Formula & Space group & System & Functional & net magnetization [μB/atom] \\
\hline
GdCuMnGe2 & I-4m2 & - & PBEsol+SOC & 2.02 \\
manganese aluminum & No. 221 & (111) in-plane biaxial strain of +1% & TPSS & 1.55 \\